potassium silver rhenium chloride (KAgReCl$_6$) (P312, no. 149) / MACE-MPA-0 (machine-learned potential) / E$_{form}$ -1.03 eV per atom
CdGePAs (Cc) / HSE06 / E$_{form}$ -0.16 eV per atom
Sc$_5$GeTe$_4$ (I4/m, no. 87) / LDA (remark: doubtful: it includes the strain energy of another functional's geometry) / E$_{form}$ -1.21 eV per atom
Cs$_2$OsO$_2$F$_4$ (C2/m, no. 12) / vdW-DF-cx (remark: doubtful: it includes the strain energy of another functional's geometry) / E$_{form}$ -2.27 eV per atom
intermetallic Pd$_5$Au$_2$Cu (I4/mmm, no. 139) / r2SCAN+SOC / E$_{form}$ -0.09 eV per atom
intermetallic Y$_6$CoBi$_2$ (P$\bar{6}$2m, no. 189) / r²SCAN / E$_{form}$ -0.54 eV per atom
TiW2 (I4/mmm) / HSE06 (remark: doubtful: it includes the strain energy of another functional's geometry) / E$_{form}$ 0.00 eV per atom
Co2Ni4CuPt3 (C2) / PET-OMat-S (machine-learned potential) / E$_{form}$ -0.06 eV per atom
hafnium niobium vanadium nitride (Hf$_2$NbVN$_4$) (Cm, no. 8) / SevenNet-l3i5 (machine-learned potential) / E$_{form}$ -1.38 eV per atom
intermetallic Ba$_2$Ir$_3$RhGa$_{10}$ (Cm, no. 8) / PBEsol / E$_{form}$ -0.51 eV per atom
RbKMoCl$_4$Br$_2$ (C2, no. 5) / PET-OMat-S (machine-learned potential) / E$_{form}$ -1.49 eV per atom
Cr3W4CN6 (P3m1) / PBEsol / E$_{form}$ -0.42 eV per atom